HSE06 on r²SCAN geometries gives a Ga atom (neighbours O at 1.79, 1.82, 1.89 and 1.90 Å; nearest metal Ga at 2.89 Å; 4.61 Å from the defect) at an O vacancy with two H 2.3 and 2.4 Å away (charge +1; as H2; the missing O was bonded to 3 Ga; the metals nearest to the vacant site are Ga at 1.7 Å, Ga at 2.6 Å, Ga at 2.8 Å, Ga at 2.9 Å and Ga at 3.4 Å) in Ga-Zn-O in the amorphous phase (Ga:Zn at. ratio 5:1) (remark: not checked against measurements; a learned potential made the glass; this method's Ga and In couplings were 30 to 70% too small in two measured radicals; the isotropic part lacks core polarization; this form is never the stable one in HSE06) an isotropic ⁶⁹Ga hyperfine coupling of 19.1 MHz, a principal ⁶⁹Ga hyperfine value (smallest in size) of 18.4 MHz, a principal ⁶⁹Ga hyperfine value (middle in size) of 18.7 MHz and a principal ⁶⁹Ga hyperfine value (largest in size) of 20.3 MHz.

r²SCAN gives a Ga atom (neighbours O at 1.85, 1.87, 1.88 and 1.88 Å; nearest metal Ga at 2.98 Å; 5.17 Å from the defect) at an O vacancy with one H 2.8 Å away (charge 0; as H on metal; the missing O was bonded to 1 In and 2 Ga; the metals nearest to the vacant site are Ga at 2.1 Å, In at 2.2 Å, Ga at 2.6 Å, In at 2.8 Å and Ga at 3.2 Å) in In-Ga-O in the amorphous phase (In:Ga at. ratio 1:5) (remark: not checked against measurements; a learned potential made the glass; this method's Ga and In couplings were 30 to 70% too small in two measured radicals; the isotropic part lacks core polarization; this form is never the stable one in HSE06) an isotropic ⁶⁹Ga hyperfine coupling of 63.8 MHz, a principal ⁶⁹Ga hyperfine value (smallest in size) of 62.0 MHz, a principal ⁶⁹Ga hyperfine value (middle in size) of 62.4 MHz and a principal ⁶⁹Ga hyperfine value (largest in size) of 67.0 MHz.